DFT results

* Co₂Cu₅ (space group C2/m, #12), (001) surface, 7.6 Å thick film: EAM (force field) surface formation energy 2.20 J/m²
* Ge2STe (space group Cc): HSE06 calculated maximum gap around the Fermi energy 0.726 eV, calculated E_LUMO − E_HOMO 0.726 eV
* Hf7TiZn2Ge2C4 (space group P3m1), middle pair: r2SCAN D(E) averaged from about 0.4 eV below to about 0.4 eV above E_F 0.394 states/eV per atom, E(pair) − E(isolated defects) 0.021 eV
* InAl₃PAs₃ (space group P3m1, #156): r2SCAN lattice constant a 4.042 Å, unit-cell edge length c 26.65 Å
* Rh2Pt (space group I4/mmm): r2SCAN+SOC enthalpy of formation -0.02 eV atom⁻¹
* alpha-tungsten diphosphide, cadmium dopant on a tungsten site, 1 in every 12 substituted: r2SCAN energy of substitution 3.47 eV
* CaCoS₂O₈ (space group C2/m, #12), neutral hydrogen at an interstitial site, 36 atoms per supercell: r2SCAN+rVV10 total spin magnetic moment of the cell 8 μB, highest spin moment of any atom 2.452 μB
* tetragonal barium molybdate(VI): r2SCAN0 calculated maximum gap around the Fermi energy 6.808 eV, calculated E_LUMO − E_HOMO 6.808 eV [measured: optical gap 4.5 eV (scheelite, powder, ball-milled 5 h at 500 rpm, crystallite size 24 nm, UV-Vis absorption)]